PBEsol on HSE06 geometries predicts that Al_Si–Na_i in alpha-quartz SiO2 (P3_221, No. 154) (charge +1, spin 1/2, about C1 symmetry, nucleus: Si with 4 O at 1.59 to 1.68 Å, 1.68 Å from the atom with the most spin) (remark: HSE06, which gave the structure, may spread the hole too far) has a N↑ − N↓ in the atom's Voronoi cell of -0.006 electrons.

PBEsol predicts that random substitution of silicon by indium in CoSi2 (Fm-3m, No. 225) (c = 12.1/100 per lattice site, or 18% relative to Si sites only) has a typical d_NN(In–In) of 2.86 Å, a typical d_NN(In→Co) of 2.51 Å, a typical d_NN(In→Si) of 2.74 Å, a typical d_NN(Co–Co) of 3.59 Å, a typical d_NN(Co→Si) of 2.25 Å and a typical d_NN(Si–Si) of 2.56 Å.

r²SCAN on r²SCAN+rVV10 geometries predicts that the reaction Nb-O + H2S → Nb-SH + H-O of one molecule with one Nb-O bond in amorphous Nb2O5 (at one 3.39 Å bond picked for a low transition state, with the attacked Nb bonded to 5 O, and the leaving O to 2 Nb at angles of 113° and 134° to the bond) (remark: barely checked against measurements; a learned potential made the glass; other bonds change too; probably about 0.2 eV too low, to judge by coupled cluster on molecules; the search is unsure in glasses with a metal; the attacked bond doesn't fully break; a higher saddle may lie on the way; counted from a lower form of the glass) has a transition-state energy relative to the gas-phase molecule and pristine glass of 0.36 eV.

ωB97M-V//ωB97X-D3(BJ) predicts that the post-reaction complex of the gas-phase protolysis Ni(CH2CHCH2)2 + CH3SH → Ni(CH2CHCH2)(CH3S) + CH3CHCH2 (2S+1 = 1) (remark: not checked against measurements) has an enthalpy minus the summed enthalpies of the isolated reactants, all at 298 K of -66.9 kJ/mol.

r²SCAN molecular dynamics gives a recoiling Ga atom in GaP (F-43m) (bonded to 4 P, 144-atom cell at 0 K, kicked about 3° off [110], 38° from pointing at a bonded neighbour, on a line that passes 0.2 Å from the Ga atom 3.9 Å ahead, one trajectory after a recoil of 14.3 eV) a distance of the primary knock-on atom (PKA) from its initial position at 6.61 fs of 0.41 Å, a distance of the primary knock-on atom (PKA) from its initial position at 8.46 fs of 0.52 Å, a distance of the primary knock-on atom (PKA) from its initial position at 12.3 fs of 0.74 Å, a distance of the primary knock-on atom (PKA) from its initial position at 18.58 fs of 1.07 Å, a distance of the primary knock-on atom (PKA) from its initial position at 25.54 fs of 1.40 Å and a distance of the primary knock-on atom (PKA) from its initial position at 38.59 fs of 1.93 Å.

HSE06 ΔSCF on r²SCAN+rVV10 geometries gives a surface O atom (bonded to Mo of the adsorbate; 2.1 Å above the adsorbate-free surface's top heavy atom) beside reacted MoF6 (split into F4MoO (with O from the slab, on O and Ti) and 2 × F (on Ti)) on bare rutile TiO2(110) (coverage 0.87 per nm²) (remark: its lab check passed, but had no case like this; other products may be lower) a BE(O 1s) relative to E_vac of the surface prior to adsorption (single-line experimental calibration) of 536.65 eV and an O 1s binding energy shift relative to the substrate peak of 0.51 eV.

r²SCAN on r²SCAN+rVV10 geometries gives a P atom (bonded to 3 H, and to Ga of the surface) of intact adsorbed PH3 on bare GaAs (110) substrate (areal coverage of 0.74 per square nanometer) a P Bader charge (ground state) of 1.48 e, a Bader charge on core-ionised P, counting the hole's positive charge of 0.21 e and a screening electrons gained by the adsorbate with the core hole (Bader count, which overstates charge transfer) of 0.41.

rev-vdW-DF2 predicts that Cu(c-CCHCHCHCH)* → Cu* + c-CCHCHCHCH* on Cu(111) (remark: this method missed its lab check; an adsorbate's ring lies on the surface, and has nearly left its metal) has an activation barrier relative to the adsorbed reactant of 0.66 eV.

r²SCAN ΔSCF on r²SCAN+rVV10 geometries predicts that a Cl atom (in Cl3In; bonded to In; one of 2 alike) of reacted InCl3 (inserted into a surface Ge-Si bond) on Si0.5Ge0.5(100)-(2×1), with one H on each dimer atom (coverage 0.82 per nm²) (remark: its lab check passed, but had no case like this; one random arrangement of the alloy; other products may be lower) has a BE(Cl 2p3/2) relative to E_vac of the surface prior to adsorption (single-line experimental calibration) of 202.71 eV.

transition-state theory with Eckart tunneling on PW6B95-D3(BJ)//ωB97X-D3(BJ) predicts that WCl4F + HF → WCl3F2 + HCl (gas-phase protonolysis) (remark: the same calculation in ωB97M-V missed its lab check on rates; strong spin-orbit coupling is left out) has a log10 of the bimolecular rate constant in cm³/(molecule·s) at 100 °C (high-pressure limit) of -13.9, a log10 of the bimolecular rate constant in cm³/(molecule·s) at 200 °C (high-pressure limit) of -13.7, a log10 of the bimolecular rate constant in cm³/(molecule·s) at 300 °C (high-pressure limit) of -13.6 and a log10 of the bimolecular rate constant in cm³/(molecule·s) at 400 °C (high-pressure limit) of -13.4.

HSE06 ΔSCF on r²SCAN+rVV10 geometries gives an N atom (in C2H6N; bonded to 2 C, and to Si of the surface) of reacted ZrCp(NMe2)3 (split into C9H17FN2Zr (with F from the slab, on F) and C2H6N (on Si)) on F-covered Si(100)-p(2×1) with all dimers doubly occupied (one F per dimer Si) (areal coverage of 0.85 per square nanometer) (remark: not checked against measurements; other products may be lower) a nitrogen 1s core-level binding-energy shift relative to gas-phase CpZr(NMe2)3 N bonded to 2 C and Zr, averaged over 3 atoms of 1.25 eV.

r²SCAN+rVV10 predicts that a metal-ferroelectric-metal stack of (001)-oriented P4mm PbTiO3 and Ag(001) electrodes at zero bias (film 16 cation planes thick, bottom/top terminal layers TiO2/PbO, fcc Ag electrodes adopting the film's in-plane lattice parameter, abrupt, single-domain, polarization directed toward the upper interface, layer count begins at the interface the polarization points away from) (remark: not checked against measurements; the electrode is strained by up to 5.0%) has a local density of states at the Fermi energy in cation plane 1 of 0.015 per eV per cation, a local density of states at the Fermi energy in cation plane 2 of 0.0044 per eV per cation, a local density of states at the Fermi energy in cation plane 3 of 0.0012 per eV per cation, a local density of states at the Fermi energy in cation plane 4 of 0.00030 per eV per cation, a local density of states at the Fermi energy in cation plane 5 of 7.3e-05 per eV per cation and a local density of states at the Fermi energy in cation plane 6 of 2.6e-05 per eV per cation.